DFT results

## C₂H₅NO₂ (P2₁), external pressure of 4 GPa
PBEsol+D3(BJ) results
remark: doubtful: it includes the strain energy of another functional's geometry
enthalpy relative to the P31 phase: -2.71 meV per atom